Q: What does r²SCAN+rVV10 give for polar orthorhombic (Pca21) HfO2 with Sr on 3.12% of the cation sites and compensating vacancies on 1.56% of the O sites ((111) film at -3% biaxial strain, one quasi-random Hf31SrO63 cell, uniform polarization reversal through the tetragonal structure) (remark: this method missed its lab check; the tetragonal structure is no minimum here, so the path may pass by others; real films switch at far lower fields)?
A: The intrinsic coercive field from the path's steepest slope (forward) is 20.1 MV/cm and the intrinsic coercive field from the path's steepest slope (backward) is 16.2 MV/cm.

Q: What does HSE06-D3(BJ)//r²SCAN+rVV10 give for the reaction Ru(chd)(CO)3 → Ru(chd)(CO)2* + CO (Ru(chd)(CO)3 = tricarbonyl(1,3-cyclohexadiene)ruthenium) on NH2/NH-terminated amorphous Si3N4 (4.3 NH2/nm², 4.3 NH/nm²) (supercell area of 1.16 nm²) (remark: r2SCAN+rVV10 missed its lab check on barriers; its edge-sharing tetrahedra may be unusually reactive; one patch of a glass that a learned potential made; the slab has a lower form)?
A: The activation barrier (from the adsorbed state) is 1.70 eV and the transition-state energy (relative to the separated reactants) is 0.80 eV.

Task: estimate the HSE06 on r²SCAN geometries result for an O atom (bonded to 3 In; 3.83 Å from the defect) at interstitial H (charge -1; as H on metal; nearest metals In at 1.9 Å, In at 2.0 Å, Ga at 3.2 Å, Ga at 3.3 Å and In at 3.3 Å) in non-crystalline In–Ga–Zn oxide with [In]:[Ga]:[Zn] = 2:1:1 (remark: such values missed their lab check; a learned potential made the glass; usually not the lowest form at this charge).
Answer: quadrupole coupling C_Q of ¹⁷O 3.54 MHz

Q: What does r²SCAN+rVV10 give for the band of the N-C stretch of CH3 bonded to N (mixed with the skeletal bend at Hf bonded to three N and two O; N-C stretch of CH2 bonded to C and N; one mode per cell) at the reacting site after the step O-H* + Hf(NEtMe)4 → O-Hf(NEtMe)3* + HNEtMe on α-cristobalite SiO2(101) slab bearing 4.9 single silanols (≡Si-OH) per square nanometer of surface (simulation cell of 1.6 nm²) (remark: the product may have lower forms)?
A: The mean length of the stretching bonds is 1.451 Å, the Cartesian force constant between the bond's two atoms (along the bond) is 20.0 eV/Å² and the share of the named motion in the band is 31 %.

Q: What does RPBE//r²SCAN+rVV10 give for the reaction MoO2Cl2 → MoO2Cl* + Cl* on TiC(100) (clean surface) (supercell area of 1.21 nm²) (remark: not checked against measurements)?
A: The reaction energy (from the separated reactants to the adsorbed products) is -0.88 eV.

Task: estimate the a collision-limit estimate on PBE0-D3(BJ) result for the gas-phase reaction GeMe3(NH2) → GeMe3 + NH2 (remark: not checked against measurements).
Answer: log10 of an upper bound on the high-pressure rate constant in s⁻¹ (200 °C) -21.5, log10 of an upper bound on the high-pressure rate constant in s⁻¹ (300 °C) -14.7 and log10 of an upper bound on the high-pressure rate constant in s⁻¹ (400 °C) -9.9

Q: What does DFT (r2SCAN) give for an O atom (bonded to 1 Ga and 2 Zn; 2.89 Å from the defect) at an O vacancy (charge 0; the missing O was bonded to 2 In and 1 Ga; nearest metals Ga at 1.6 Å, In at 1.7 Å, In at 2.2 Å, Zn at 2.7 Å and Ga at 2.7 Å) in amorphous In-Ga-Zn oxide (In:Ga:Zn = 1:3:2) (remark: such values missed their lab check; a learned potential made the glass)?
A: The quadrupole coupling C_Q of ¹⁷O is 5.06 MHz and the field-gradient asymmetry η is 0.67.

Task: estimate the DFT (r2SCAN) result for cubic tungsten (W) (space group Im-3m, #229) (shear plane (001), shear direction [100], remaining stresses zero).
Answer: strain normal to the plane (at 21% shear strain) 2.3 %, strain normal to the plane (at 23.7% shear strain) 3.5 %, strain normal to the plane (at 24.5% shear strain) 4.0 %, strain normal to the plane (at 25.4% shear strain) 5.1 %, strain normal to the plane (at 26.2% shear strain) 8.9 % and strain normal to the plane (at 28% shear strain) 30.3 %

Q: What does hybrid DFT (HSE06) give for Cd-substituted wurtzite ZnO (33.3% cation-site substitution) (zero pressure, one Zn32Cd16O48 SQS) (remark: not checked against measurements)?
A: The lattice constant a is 3.371 Å and the lattice constant c is 5.381 Å.

Q: What does r²SCAN+rVV10 give for the reaction [C4H12NSi]* + Hf(NMe2)4 → NMe2* + [C4H12NSi]Hf(NMe2)3* (Hf(NMe2)4 = tetrakis(dimethylamido)hafnium) at a full inhibitor layer of (dimethylamino)trimethylsilane (bound by SiMe3(NMe2) → SiC4H12N* + CH3*; 0.9 per nm²) on clean amorphous Al2O3 (supercell area of 1.11 nm²) (remark: an unconfirmed saddle; one patch of a glass that a learned potential made)?
A: The reacting Hf-N distance at the transition state (shorter of two) is 2.10 Å, the reacting Hf-N distance at the transition state (longer of two) is 4.30 Å, the reacting N-Al distance at the transition state (shorter of two) is 2.24 Å and the reacting N-Al distance at the transition state (longer of two) is 3.15 Å.

Task: estimate the optB88-vdW//rev-vdW-DF2 result for CF2CO adsorbed on Ir(211) (remark: the same calculation in rev-vdW-DF2 missed its lab check on binding energies).
Answer: harmonic free energy of adsorption at 10 Pa (200 °C) -1.81 eV, harmonic free energy of adsorption at 10 Pa (300 °C) -1.50 eV and harmonic free energy of adsorption at 10 Pa (400 °C) -1.20 eV

Task: estimate the ωB97M-V//ωB97X-D3(BJ) result for the gas-phase dissociation GaMe(iPr)⁻ → GaMe + iPr⁻ (remark: not checked against measurements).
Answer: dissociation energy at 0 K 2.32 eV

Q: What does PBE0-D3(BJ)//ωB97X-D3(BJ) give for the electron-attachment-induced fragmentation of vapor-phase CaF2 into CaF⁻ and neutral F (remark: not checked against measurements)?
A: The thermochemical threshold energy at 0 K is 4.89 eV.

Q: What does scalar-relativistic LDA give for an isolated pair of neutral Mn and Sn atoms (lowest electronic state found, relative to the separate atoms) (remark: not checked against measurements)?
A: The interaction energy (0.7 Å apart) is 603.5 eV, the interaction energy (0.8 Å apart) is 368.7 eV, the interaction energy (0.9 Å apart) is 236.9 eV, the interaction energy (1 Å apart) is 154.9 eV, the interaction energy (1.1 Å apart) is 100.8 eV and the interaction energy (1.2 Å apart) is 64.92 eV.

Q: What does r²SCAN on HSE06 geometries give for the C(i) defect in monoclinic zirconium oxide (space group P2_1/c, #14) (charge -1, spin 1/2, about C1 symmetry, nucleus: Zr with 7 O at 2.05 to 2.34 Å and 1 C at 2.47 Å, 2.47 Å from the atom with the most spin) (remark: this charge is never the stable one; the isotropic part lacks core polarization; in a test radical the isotropic part was over 25% off the all-electron value)?
A: The axial ⁹¹Zr hyperfine coupling b (A∥ = a + 2b) is -4.60 MHz.

Q: What does B2GP-PLYP-D3(BJ)//ωB97X-D3(BJ) give for the gas-phase dissociative ionization e⁻ + Si(iPr)4 → Si(iPr)3⁺ + iPr + 2 e⁻ (remark: not checked against measurements)?
A: The thermochemical threshold energy at 0 K is 9.29 eV.

Task: estimate the HSE06 + transition-state theory with r²SCAN prefactors result for V_O in a-InGaZnO4 (cooling rate 270 K/ps) (model 3 (168 atoms/cell)) (remark: a learned potential made the glass; not checked against measurements; corrected for the glass's own relaxation).
Answer: log10 of the defect's diffusivity in cm²/s (charge +2, at 100 °C) -19.9, log10 of the defect's diffusivity in cm²/s (charge +2, at 200 °C) -16.0, log10 of the defect's diffusivity in cm²/s (charge +2, at 300 °C) -13.6 and log10 of the defect's diffusivity in cm²/s (charge +2, at 400 °C) -11.9

Q: What does transition-state theory on r²SCAN+rVV10 give for MoO2Cl2 adsorbed on a full inhibitor layer of aniline (bound by aniline → C6H6N* + ½ H2; 1.9 per nm²), less one molecule per cell, on bare Ru(0001) (1.57 nm² cell) (remark: not checked against measurements; with estimated vibrations)?
A: The Arrhenius activation energy of molecular desorption (400 °C) is 2.99 eV, the log10 of the prefactor of molecular desorption in s⁻¹ (400 °C) is 17.4, the log10 of the rate constant of molecular desorption in s⁻¹ (250 °C) is -11.4, the log10 of the rate constant of molecular desorption in s⁻¹ (400 °C) is -5.0 and the log10 of the rate constant of molecular desorption in s⁻¹ (550 °C) is -0.9.

Q: What does RPBE give for WSi2 (space group I4/mmm) (C11b structure, in biaxial tension in (001), equal strains in the plane, free along its normal)?
A: The mean in-plane true stress (at 0.8% biaxial strain) is 3.79 GPa, the mean in-plane true stress (at 2% biaxial strain) is 9.02 GPa, the mean in-plane true stress (at 4% biaxial strain) is 16.5 GPa, the mean in-plane true stress (at 6% biaxial strain) is 22.5 GPa, the mean in-plane true stress (at 8% biaxial strain) is 27.2 GPa and the mean in-plane true stress (at 10% biaxial strain) is 30.7 GPa.

Task: estimate the r²SCAN ΔSCF on r²SCAN+rVV10 geometries result for an O atom (bonded to C, and to Hf of the surface) of intact adsorbed HCOOH on F-terminated m-HfO2(-111) (18.3 F nm⁻²) (coverage = 0.76/nm2) (remark: not checked against measurements; the surface is metastable, as it has a lower form; a bond of the surface opens).
Answer: core-level O 1s binding-energy shift (relative to O bonded to C in gaseous HCOOH) 0.85 eV, initial-state part of the O 1s shift (relative to O bonded to C in gaseous HCOOH) 2.48 eV and final-state (screening) part of the O 1s shift (relative to O bonded to C in gaseous HCOOH) -1.63 eV

Q: What does CCSD(T)//ωB97X-D3(BJ) give for the gas-phase addition of HCl to MoOF4 to form Mo(OH)ClF4 (remark: not checked against measurements)?
A: The reaction enthalpy at 298 K is 83.8 kJ/mol.

Q: What does a collision-limit estimate on ωB97M(2)//PBE0-D3(BJ) give for the gas-phase reaction Os(CO)5 → Os(CO)4 + CO (remark: not checked against measurements)?
A: The log10 of an upper bound on the high-pressure rate constant in s⁻¹ (200 °C) is -1.5, the log10 of an upper bound on the high-pressure rate constant in s⁻¹ (300 °C) is 1.9 and the log10 of an upper bound on the high-pressure rate constant in s⁻¹ (400 °C) is 4.3.

Task: estimate the r²SCAN+rVV10 result for H-adsorbed Cu(100) (θ = 3.9 H/nm², initially adsorbate-free surface) (cell area 1.01 nm²) (remark: from a provisional projection).
Answer: mean H-Cu ICOHP (added H bonded to 4 Cu) -0.97 eV and mean H-Cu bond order ICOBI (added H bonded to 4 Cu) 0.12

Q: What does r²SCAN-D4//ωB97X-D3(BJ) give for the gas-phase dissociative ionization e⁻ + TiCpF2 → TiCpF⁺ + F + 2 e⁻ (remark: not checked against measurements)?
A: The thermochemical threshold energy at 0 K is 12.69 eV.

Q: What does B2GP-PLYP-D3(BJ)//ωB97X-D3(BJ) give for gaseous ZnHI (name: hydridoiodozinc) (remark: not checked against measurements; probably a little low, as the bonds to iodine come out too short)?
A: The anion vertical detachment energy is 1.46 eV.

Task: estimate the ωB97M(2)//PBE0-D3(BJ) result for the gas-phase reaction Y(iBu)Cl2 → YCl2 + iBu (remark: not checked against measurements).
Answer: bond dissociation enthalpy at 298 K 280.0 kJ/mol

Task: estimate the DFT (r2SCAN) result for an O atom (bonded to 2 Ga and 1 Zn; to 2 Ga and 2 Zn without the defect; 3.86 Å from the defect) at an O vacancy holding one H (charge +1; as H on metal; the missing O was bonded to 1 In and 2 Zn; nearest metals Zn at 1.8 Å, In at 2.0 Å, Zn at 3.0 Å, Zn at 3.1 Å and Ga at 3.1 Å) in non-crystalline In–Ga–Zn oxide with [In]:[Ga]:[Zn] = 1:1:4 (remark: such values missed their lab check; a learned potential made the glass).
Answer: quadrupole coupling C_Q of ¹⁷O 5.46 MHz and field-gradient asymmetry η 0.37

Q: What does r²SCAN+rVV10 give for the ligand transfer F* + AlCl2(CH3) → Cl* + AlFCl(CH3), which hands Cl to a top Ga atom (originally bonded to 3 F and 2 O) on fluorinated β-Ga2O3(010), θ(F) = 11.6 nm⁻² (cell area 1.37 nm²) (remark: this method missed its lab check on barriers; a higher saddle may lie on the way; a lower path may exist; the surface is metastable, as it has a lower form)?
A: The activation barrier (from the adsorbed state) is 0.71 eV, the transition-state energy (relative to the separated reactants) is -1.91 eV, the reverse barrier (from the adsorbed products) is 0.77 eV and the overall barrier (largest rise from any state to a later one, desorption included) is 2.05 eV.

Q: What does RPBE at r²SCAN's lattice give for the O(N)-V(Ga) complex in gallium(III) nitride (GaN) (charge -2, Cs symmetry, local vibrational mode: the only one, in a phonon gap) (remark: its lab check passed, but had no case like this)?
A: The harmonic wavenumber is 351 cm-1.

Task: estimate the HSE06+rVV10 on r²SCAN+rVV10 geometries result for single Cr atom on free-standing monolayer 1H-MoS2 with a V_MoS6 vacancy complex (one Mo and its six S neighbours missing) (remark: the same calculation in r2SCAN+rVV10 missed its lab check; the empty opening is metastable).
Answer: binding energy (at its deepest site, against the free atom, positive if bound) 4.83 eV and energy relative to an adatom on the pristine sheet (at its deepest site) -3.61 eV

Task: estimate the scalar-relativistic r²SCAN result for an isolated system of one neutral bromine atom and one neutral osmium atom (different orbitals for different spins, lowest state found).
Answer: expectation value of S² (1.4 Å apart) 0.76, expectation value of S² (1.5 Å apart) 3.77, expectation value of S² (1.6 Å apart) 3.78, expectation value of S² (1.8 Å apart) 3.78, expectation value of S² (2 Å apart) 3.79 and expectation value of S² (2.2 Å apart) 3.80

Task: estimate the harmonic transition-state theory on rev-vdW-DF2 result for the reaction TiI2* + H* → TiI* + HI* on Si-terminated TiSi(210) (axes b < c < a) (remark: this method missed its lab check on barriers; no saddle, and the path may rise further).
Answer: log10 of the forward rate constant in s⁻¹ (200 °C, per site at unit coverages) -10.4, log10 of the forward rate constant in s⁻¹ (300 °C, per site at unit coverages) -6.1, log10 of the forward rate constant in s⁻¹ (400 °C, per site at unit coverages) -3.1 and log10 of the backward rate constant in s⁻¹ (300 °C, per site at unit coverages) 11.6